1. As4Ca4CsKRb2 (I4mm, No. 107): PET-OMAD-S (machine-learned potential) formation energy -0.86 eV per atom
2. CoMn2Rh5Ti8 (I4/mmm, No. 139): PBEsol formation energy -0.64 eV per atom
3. AsPSb2Zr4 (P-3m1, No. 164): r2SCAN (remark: doubtful: it includes the strain energy of another functional's geometry) formation energy -1.21 eV per atom
4. NNbTa (P-3m1, No. 164): PBEsol formation energy -0.94 eV per atom
5. Cu2MgS2SiTe2 (Fmm2, No. 42): MACE-MPA-0 (machine-learned potential) formation energy -0.46 eV per atom
6. As7Mg4P (P1, No. 1): r2SCAN formation energy -0.40 eV per atom
7. HfMoN6Zr4 (Pm, No. 6): rev-vdW-DF2 (remark: doubtful: it includes the strain energy of another functional's geometry) formation energy -1.70 eV per atom
8. Au8SnZn2 (C2/m, No. 12): vdW-DF-cx (remark: doubtful: it includes the strain energy of another functional's geometry) formation energy -0.11 eV per atom
9. HgS3Zn2 (Cmc21, No. 36): PBEsol formation energy -0.60 eV per atom
10. BrLaO2Sn (Fmm2, No. 42): HSE06 formation energy -2.39 eV per atom
11. Fe3Ti2Zr (P4/mmm, No. 123): r2SCAN formation energy -0.11 eV per atom
12. Hf2Ta4NbC7 (I4mm): HSE06 formation energy -0.83 eV per atom
13. Cu4S3SeSn2Te4Zn2 (Cm, No. 8): HSE06 (remark: doubtful: it includes the strain energy of another functional's geometry) formation energy -0.41 eV per atom
14. HfO4Zn2 (C2/m, No. 12): WC formation energy -2.37 eV per atom
15. CN3Ta4 (P-6m2, No. 187): HSE06 (remark: doubtful: it includes the strain energy of another functional's geometry) formation energy -1.05 eV per atom
16. Zr2NbTe6 (C2/m), sheet, 1 layer: r2SCAN (remark: doubtful: it includes the strain energy of another functional's geometry) formation energy -0.83 eV per atom
17. NbMoO5 (P4/nmm): PBEsol formation energy -2.33 eV per atom
18. AuInZr (P-62m, No. 189): r2SCAN formation energy -0.52 eV per atom
19. AlC2KO6 (R-3, No. 148): PBEsol formation energy -2.02 eV per atom
20. B2Nb4SSn (P-6m2, No. 187): r2SCAN formation energy -0.77 eV per atom
21. CoFePt2 (Cm, No. 8): r2SCAN (remark: doubtful: it includes the strain energy of another functional's geometry) formation energy -0.20 eV per atom
22. BaGa2Si2 (Cmcm): LDA (remark: doubtful: it includes the strain energy of another functional's geometry) formation energy -0.34 eV per atom
23. Ag2Cd2Pt (Cm, No. 8): AM05 (remark: doubtful: it includes the strain energy of another functional's geometry) formation energy -0.12 eV per atom
24. KAlSTe (I212121): PBEsol formation energy -0.96 eV per atom